MgCd2Te3 (space group Cc) by ensemble Monte Carlo (on r2SCAN's valleys corrected by HSE06) => electron velocity roll-off from the peak field E_p to 2E_p 32 %, maximum electron drift velocity 1.42 10⁷ cm/s, transient electron drift velocity averaged over the initial 50 nm at 100 kV/cm 3.19 10⁷ cm/s, electron drift velocity at 100 kV/cm 0.64 10⁷ cm/s
Cu2 Mg1 Si1 Te4 (space group I-42m, #121) by r2SCAN with independent particles and HSE06's gap, at long wavelengths => IPA birefringence Δn(0) in the static limit 0.128, long-wavelength refractive index (IPA) 2.93